Task: estimate the r²SCAN+rVV10 result for MgAl2Br8 (space group C2/c).
Answer: energy separation ΔE to the next valence band 0.00 eV

Task: estimate the DFT-r2SCAN result for orthorhombic barium silver sulfide BaAg4S3 (space group Cmcm).
Answer: energy separation ΔE to the next valence band 0.20 eV

Task: estimate the r²SCAN+rVV10 result for orthorhombic ClCs4FH2 (space group Imma).
Answer: energy separation ΔE to the next valence band 0.00 eV

Q: What does DFT-r2SCAN give for monoclinic strontium copper zirconium sulfide Sr2Cu2ZrS5 (space group C2/m)?
A: The energy separation ΔE to the next valence band is 0.07 eV.

Q: What does DFT-r2SCAN give for Na5SrNbP4 (space group Cc)?
A: The energy separation ΔE to the next valence band is 0.00 eV.

Q: What does r²SCAN+rVV10 give for triclinic C2F6O3 (space group P-1)?
A: The energy separation ΔE to the next valence band is 0.08 eV.

Task: estimate the DFT-r2SCAN result for triclinic Ga3NO3 (space group P1).
Answer: energy separation ΔE to the next valence band 0.23 eV

Q: What does DFT-r2SCAN give for triclinic Cs3LaN18 (space group P-1)?
A: The energy separation ΔE to the next valence band is 0.01 eV.

Q: What does r²SCAN+rVV10 give for trigonal F2MgO6Se2 (space group P-3)?
A: The energy separation ΔE to the next valence band is 0.01 eV.

Task: estimate the r²SCAN+rVV10 result for BaPb2Se3 (space group Immm).
Answer: energy separation ΔE to the next valence band 0.36 eV

Q: What does r²SCAN+rVV10 give for C9H6Br3N (space group P-1)?
A: The energy separation ΔE to the next valence band is 0.09 eV.

Task: estimate the DFT-r2SCAN result for BaPdF6 (space group R-3m).
Answer: energy separation ΔE to the next valence band 0.05 eV

Q: What does DFT-r2SCAN give for hexagonal gold rhodium oxide AuRhO2 (space group P63/mmc)?
A: The energy separation ΔE to the next valence band is 0.00 eV.

Task: estimate the r²SCAN+rVV10 result for TlAgTe (space group Pnma).
Answer: energy separation ΔE to the next valence band 0.10 eV

Task: estimate the DFT-r2SCAN result for monoclinic intermetallic CsRbMgPb (space group P21/m).
Answer: energy separation ΔE to the next valence band 0.04 eV

Q: What does r²SCAN+rVV10 give for C12H33F12N6NaO12Si2 (space group P-1)?
A: The energy separation ΔE to the next valence band is 0.13 eV.